Ga$_3$Nb (space group I4/mmm, tetragonal), free holes by r2SCAN with spin–orbit coupling (remark: The undoped crystal's own electrons and holes change the coefficient by 10 μV/K or more up to 10²¹ per cm³ at 300 K, up to 10²¹ at 600 K and up to 10²¹ at 900 K, and the second set's often at heavier doping and lower temperature too. Those values, of which some even have their sign reversed, hang on the overlap, and on giving electrons and holes the same relaxation time. HSE06 gives these bands no gap) => thermoelectric power (TEP) at room temperature with doping of 1e+18 per cubic centimetre -4 uV/K, thermoelectric power (TEP) at room temperature with doping of 1e+19 per cubic centimetre -4 uV/K, thermoelectric power (TEP) at room temperature with doping of 1e+20 per cubic centimetre -3 uV/K, thermoelectric power (TEP) at room temperature with doping of 1e+21 per cubic centimetre 15 uV/K
O$_9$Pb$_3$TiZr$_2$ (space group Cm, monoclinic), conduction-band electrons by r2SCAN with spin–orbit coupling => thermoelectric power (TEP) at room temperature with doping of 1e+18 per cubic centimetre -422 uV/K, thermoelectric power (TEP) at room temperature with doping of 1e+19 per cubic centimetre -240 uV/K, thermoelectric power (TEP) at room temperature with doping of 1e+20 per cubic centimetre -149 uV/K, thermoelectric power (TEP) at room temperature with doping of 1e+21 per cubic centimetre -82 uV/K
Cu$_2$MgSSiTe$_3$ (space group Cm, monoclinic), conduction-band electrons by r2SCAN with spin–orbit coupling => thermoelectric power (TEP) at room temperature with doping of 1e+18 per cubic centimetre -412 uV/K, thermoelectric power (TEP) at room temperature with doping of 1e+19 per cubic centimetre -223 uV/K, thermoelectric power (TEP) at room temperature with doping of 1e+20 per cubic centimetre -83 uV/K, thermoelectric power (TEP) at room temperature with doping of 1e+21 per cubic centimetre -51 uV/K
La2WN4 (space group Fddd), electrons by r2SCAN with spin–orbit coupling => thermoelectric power (TEP) at room temperature with doping of 1e+18 per cubic centimetre -402 uV/K, thermoelectric power (TEP) at room temperature with doping of 1e+19 per cubic centimetre -211 uV/K, thermoelectric power (TEP) at room temperature with doping of 1e+20 per cubic centimetre -68 uV/K
BiInS$_3$ (space group Pnma, orthorhombic), conduction-band electrons by HSE06 with spin–orbit coupling => thermoelectric power (TEP) at room temperature with doping of 1e+18 per cubic centimetre -426 uV/K, thermoelectric power (TEP) at room temperature with doping of 1e+19 per cubic centimetre -234 uV/K, thermoelectric power (TEP) at room temperature with doping of 1e+20 per cubic centimetre -84 uV/K, thermoelectric power (TEP) at room temperature with doping of 1e+21 per cubic centimetre -18 uV/K
Al$_2$Cs$_2$O$_{10}$Si$_3$ (space group Fdd2, orthorhombic), free holes by r2SCAN with spin–orbit coupling => thermoelectric power (TEP) at room temperature with doping of 1e+18 per cubic centimetre 682 uV/K, thermoelectric power (TEP) at room temperature with doping of 1e+19 per cubic centimetre 484 uV/K, thermoelectric power (TEP) at room temperature with doping of 1e+20 per cubic centimetre 288 uV/K, thermoelectric power (TEP) at room temperature with doping of 1e+21 per cubic centimetre 106 uV/K
In2Te2S (space group C2/m), electrons by HSE06 with spin–orbit coupling => thermoelectric power (TEP) at room temperature with doping of 1e+18 per cubic centimetre -442 uV/K, thermoelectric power (TEP) at room temperature with doping of 1e+19 per cubic centimetre -251 uV/K, thermoelectric power (TEP) at room temperature with doping of 1e+20 per cubic centimetre -107 uV/K, thermoelectric power (TEP) at room temperature with doping of 1e+21 per cubic centimetre -41 uV/K
CaC2O2N2 (space group R3c), holes by r2SCAN with spin–orbit coupling => thermoelectric power (TEP) at room temperature with doping of 1e+18 per cubic centimetre 768 uV/K, thermoelectric power (TEP) at room temperature with doping of 1e+19 per cubic centimetre 569 uV/K, thermoelectric power (TEP) at room temperature with doping of 1e+20 per cubic centimetre 371 uV/K, thermoelectric power (TEP) at room temperature with doping of 1e+21 per cubic centimetre 172 uV/K
Ca$_5$MgSe$_6$ (space group C2/m, monoclinic), conduction-band electrons by HSE06 with spin–orbit coupling => thermoelectric power (TEP) at room temperature with doping of 1e+18 per cubic centimetre -489 uV/K, thermoelectric power (TEP) at room temperature with doping of 1e+19 per cubic centimetre -293 uV/K, thermoelectric power (TEP) at room temperature with doping of 1e+20 per cubic centimetre -120 uV/K, thermoelectric power (TEP) at room temperature with doping of 1e+21 per cubic centimetre -27 uV/K
In$_2$Se$_3$ (space group Cc, monoclinic), free holes by HSE06 with spin–orbit coupling => thermoelectric power (TEP) at room temperature with doping of 1e+18 per cubic centimetre 475 uV/K, thermoelectric power (TEP) at room temperature with doping of 1e+19 per cubic centimetre 284 uV/K, thermoelectric power (TEP) at room temperature with doping of 1e+20 per cubic centimetre 130 uV/K, thermoelectric power (TEP) at room temperature with doping of 1e+21 per cubic centimetre 51 uV/K
As$_2$CaSrZn (space group Cmc2$_1$, orthorhombic), free holes by r2SCAN with spin–orbit coupling (remark: The undoped crystal's own electrons and holes change the coefficient by 10 μV/K or more up to 10¹⁸ per cm³ at 900 K, and the second set's often at heavier doping and lower temperature too. Those values hang on the gap, and on giving electrons and holes the same relaxation time. r2SCAN usually makes a gap too narrow. HSE06 gives these bands a gap of 1.24 eV) => thermoelectric power (TEP) at room temperature with doping of 1e+18 per cubic centimetre 406 uV/K, thermoelectric power (TEP) at room temperature with doping of 1e+19 per cubic centimetre 221 uV/K, thermoelectric power (TEP) at room temperature with doping of 1e+20 per cubic centimetre 96 uV/K, thermoelectric power (TEP) at room temperature with doping of 1e+21 per cubic centimetre 36 uV/K
Mg2CdO3 (space group Cc), electrons by HSE06 with spin–orbit coupling => thermoelectric power (TEP) at room temperature with doping of 1e+18 per cubic centimetre -352 uV/K, thermoelectric power (TEP) at room temperature with doping of 1e+19 per cubic centimetre -167 uV/K, thermoelectric power (TEP) at room temperature with doping of 1e+20 per cubic centimetre -47 uV/K
O$_9$P$_2$Th$_2$ (space group Cmce, orthorhombic), conduction-band electrons by r2SCAN with spin–orbit coupling (remark: The electrons are so heavy that they may hop rather than move in bands, which the calculation assumes) => thermoelectric power (TEP) at room temperature with doping of 1e+18 per cubic centimetre -692 uV/K, thermoelectric power (TEP) at room temperature with doping of 1e+19 per cubic centimetre -496 uV/K, thermoelectric power (TEP) at room temperature with doping of 1e+20 per cubic centimetre -309 uV/K, thermoelectric power (TEP) at room temperature with doping of 1e+21 per cubic centimetre -154 uV/K
orthorhombic TiNiSi (space group Pnma), holes by r2SCAN with spin–orbit coupling (remark: The undoped crystal's own electrons and holes change the coefficient by 10 μV/K or more up to 10²¹ per cm³ at 300 K, up to 10²¹ at 600 K and up to 10²¹ at 900 K, and the second set's often at heavier doping and lower temperature too. Those values, of which some even have their sign reversed, hang on the overlap, and on giving electrons and holes the same relaxation time. HSE06 gives these bands no gap) => thermoelectric power (TEP) at room temperature with doping of 1e+18 per cubic centimetre -26 uV/K, thermoelectric power (TEP) at room temperature with doping of 1e+19 per cubic centimetre -25 uV/K, thermoelectric power (TEP) at room temperature with doping of 1e+20 per cubic centimetre -20 uV/K, thermoelectric power (TEP) at room temperature with doping of 1e+21 per cubic centimetre 54 uV/K
Ag$_2$Te (space group P2$_1$2$_1$2$_1$, orthorhombic), conduction-band electrons by HSE06 with spin–orbit coupling => thermoelectric power (TEP) at room temperature with doping of 1e+18 per cubic centimetre 2 uV/K, thermoelectric power (TEP) at room temperature with doping of 1e+19 per cubic centimetre -22 uV/K, thermoelectric power (TEP) at room temperature with doping of 1e+20 per cubic centimetre -21 uV/K
AgIn$_3$Se$_5$ (space group P1, triclinic), free holes by r2SCAN with spin–orbit coupling (remark: The undoped crystal's own electrons and holes change the coefficient by 10 μV/K or more up to 10¹⁸ per cm³ at 900 K, and the second set's often at heavier doping and lower temperature too. Those values hang on the gap, and on giving electrons and holes the same relaxation time. r2SCAN usually makes a gap too narrow. HSE06 gives these bands a gap of 1.28 eV) => thermoelectric power (TEP) at room temperature with doping of 1e+18 per cubic centimetre 468 uV/K, thermoelectric power (TEP) at room temperature with doping of 1e+19 per cubic centimetre 280 uV/K, thermoelectric power (TEP) at room temperature with doping of 1e+20 per cubic centimetre 143 uV/K, thermoelectric power (TEP) at room temperature with doping of 1e+21 per cubic centimetre 59 uV/K